DFT results

compound; space group; case; functional; remark; result
4H-SiC; -; F_{i}-Cl_{C}, 4H polytype, charge +1, spin 1/2, on the hexagonal site of C, about C1 symmetry, nucleus: Si with 4 C at 1.88 to 1.90 Å and 1 Si at 2.63 Å, 2.63 Å from the atom with the most spin; HSE; -; "net spin on the atom (in its Voronoi cell) 0.054 electrons; net s spin on the atom (in its PAW sphere) 0.004 electrons; net p spin on the atom (in its PAW sphere) 0.003 electrons; net d spin on the atom (in its PAW sphere) 0.013 electrons"
monoclinic HfO2; P2_1/c, #14; Zr_{Hf}-F_{O}, charge 0, spin 1/2, on the O site with 3 Hf at a mean 2.08 Å, about C1 symmetry, nucleus: Hf with 7 O at 2.04 to 2.25 Å, 5.79 Å from the atom with the most spin; HSE; -; "net spin on the atom (in its Voronoi cell) 0.002 electrons; net d spin on the atom (in its PAW sphere) 0.002 electrons"
zircon-type HfSiO4; -; Si_{Hf}-F_{O}, charge 0, spin 1/2, about C1 symmetry, nucleus: Hf with 8 O at 2.05 to 2.30 Å, 3.17 Å from the atom with the most spin; HSE; -; "net spin on the atom (in its Voronoi cell) 0.000 electrons; net d spin on the atom (in its PAW sphere) -0.001 electrons"
zinc-blende SiGe; F-43m; B on Si's site next to interstitial F, an ordered alloy, charge -1, spin 1/2, about C3v symmetry, nucleus: Ge with 4 Si at 2.39 to 2.40 Å, 3.32 Å from the atom with the most spin, mean of 3 alike; DD-PBE0 on HSE06 geometries; "this charge is never the stable one; probably depends on the cell's size"; net spin on the atom (in its Voronoi cell) 0.017 electrons
rutile SnO2; P42/mnm; Ca on Sn's site, charge +1, spin 3/2, about Cs symmetry, nucleus: Sn with 6 O at 1.98 to 2.13 Å, 2.13 Å from the atom with the most spin; HSE; the ground state is unsure; "net spin on the atom (in its Voronoi cell) -0.007 electrons; net s spin on the atom (in its PAW sphere) -0.003 electrons; net p spin on the atom (in its PAW sphere) -0.007 electrons; net d spin on the atom (in its PAW sphere) -0.003 electrons; net f spin on the atom (in its PAW sphere) 0.001 electrons"
diamond cubic Si; Fd-3m, #227; Zn_{Si}-Bi_{Si}, charge 0, spin 1/2, about Cs symmetry, nucleus: Si with 4 Si at 2.35 to 2.36 Å, 6.05 Å from the atom with the most spin, mean of 2 alike; HSE; probably depends on the cell's size; "net spin on the atom (in its Voronoi cell) 0.026 electrons; net s spin on the atom (in its PAW sphere) 0.001 electrons; net p spin on the atom (in its PAW sphere) 0.011 electrons; net d spin on the atom (in its PAW sphere) 0.001 electrons"
monoclinic ZrO2; -; Nb_{Zr}-C_{O}, charge -2, spin 1/2, on the O site with 4 Zr at a mean 2.21 Å, about C1 symmetry, nucleus: Nb with 1 C at 2.02 Å and 6 O at 2.10 to 2.33 Å, part of the defect and with the most spin; r2SCAN on HSE06 geometries; -; net spin on the atom (in its Voronoi cell) 0.668 electrons
ZrHfO4; Pc, #7; N_{O}-Ga_{Hf}, polar orthorhombic phase, Hf and Zr in alternate (001) planes, charge -1, spin 1/2, on the O site with 2 Hf and 1 Zr at a mean 2.11 Å, about C1 symmetry, nucleus: Hf with 6 O at 2.03 to 2.29 Å and 1 N at 2.22 Å, 2.22 Å from the atom with the most spin; PBEsol on HSE06 geometries; this charge is never the stable one; net spin on the atom (in its Voronoi cell) -0.006 electrons